Computed values

When a (111)-oriented L12 AgCu3 surface (Pm-3m, #221) (d_slab = 8.6 Å) is calculated with r2SCAN+rVV10, the work function is 4.78 eV. We ran DFT (r2SCAN) on I substituting for Se (site 1 of 8) in a sheet of HfTa2TiSe8 (1 in 32) (remark: doubtful) and found that its work function is 5.22 eV. When a sheet of 1T-CrTe2 (P-3m1) (1 layer) is calculated with rev-vdW-DF2, the work function is 5.30 eV. When a (001)-oriented surface of ScAu8Ga2 intermetallic (P-1, #2) (d_slab = 14.8 Å) is calculated with hybrid DFT (HSE06), the work function is 4.59 eV. We ran WC on a (11-20)-oriented In4GaTe3Se2 surface (R-3m, #166) (d_slab = 6.3 Å) and found that its work function is 4.51 eV. When Br-site S (next to 3 Na and 3 Sn) in a sheet of sodium tin bromide (NaSnBr3) (1 out of 12) is calculated with r2SCAN+D3(BJ)+SOC (remark: doubtful), the work function is 6.03 eV. When a (0001)-oriented surface of ScZr3In3 intermetallic (P63/m, #176) (d_slab = 7.3 Å) is calculated with DFT-PBEsol, the work function is 4.13 eV. We ran r2SCAN+rVV10 on a (110)-oriented surface of VCo4Al5 intermetallic (P4/mmm, #123) (d_slab = 7.9 Å) and found that its work function is 4.82 eV. We ran DFT (r2SCAN) on a (110)-oriented Heusler TiPd2Sn surface (d_slab = 6.8 Å) and found that its work function is 4.44 eV. When a (010)-oriented surface of Ti3AuAl2 intermetallic (Cmmm, #65) (d_slab = 5.9 Å) is calculated with r2SCAN+SOC, the work function is 4.07 eV. When the (11-20) surface of ZrNbCAs (P-3m1) (8.4 Å film) is calculated with DFT-PBEsol (remark: doubtful: the differences between the cells may be largely numerical noise or rounding), the work function is 3.93 eV. We ran DFT-PBEsol on a (110)-oriented surface of Ti5MoRu4 intermetallic (P4/mmm, #123) (d_slab = 8.6 Å) and found that its work function is 4.60 eV. We ran DFT (LDA) on the (11-20) surface of YScSb2 (P-3m1) (12.6 Å film) and found that its work function is 4.18 eV. When a (010)-oriented Sr2Bi2O2Se3 surface (C2/m, #12) (d_slab = 6.1 Å) is calculated with DFT-PBEsol, the work function is 3.69 eV. When a (110)-oriented surface of BaPdZn2 intermetallic (Cmcm, #63) (d_slab = 11.8 Å) is calculated with DFT-PBEsol, the work function is 3.69 eV. We ran r2SCAN+D3(BJ)-ATM on a (101)-oriented surface of vanadium sulfide (V5S4) (I4/m, #87) (d_slab = 11.8 Å) and found that its work function is 3.79 eV.